Calculated properties

1. Mn2CuPb (space group F-43m): MVS magnetization M 0.10 μB/atom
2. PuPd2Si2 (space group I4/mmm), +2.4% biaxial strain in the (110) plane: DFT-LDA magnetization M 0.00 μB/atom
3. Cl2 Cr1 F1 In1 (space group P4/mmm), parallel spin configuration: GGA-PBEsol magnetization M 0.80 μB/atom
4. Cr1 Hf3 Se8 (space group P-3m1): TM magnetization M 0.21 μB/atom
5. Al4 Fe1 Mn4 Ni4 Ru3 (space group P-43m), fixed Mn4FeRu3Ni4Ga4 cell: GGA-PBEsol magnetization M 0.99 μB/atom
6. O6 Ta2 V1 (space group P4_2/mnm), under biaxial strain of +1% in the (100) plane: GGA-PBEsol (remark: not the ground state) magnetization M 0.33 μB/atom
7. Al1 Mn1 Pt2 (space group Cmmm): r²SCAN (remark: not the ground state) magnetization M 1.11 μB/atom
8. Co4 Cu3 (space group I4/mmm), fixed Co4Pd3 cell: r²SCAN magnetization M 1.04 μB/atom
9. In1 Ni1 Pd2 (space group P4/mmm): r2SCAN+rVV10 magnetization M 0.18 μB/atom
10. Cl12 Re1 Te2 (space group P-1), -1.2% uniaxial deformation along [001]: B1WC magnetization M 0.20 μB/atom
11. Cr2 Mn1 O6 Sn1 (space group R3): TPSS magnetization M 0.10 μB/atom
12. Co1 Ni6 Pt1 (space group Pmm2): TPSS magnetization M 0.75 μB/atom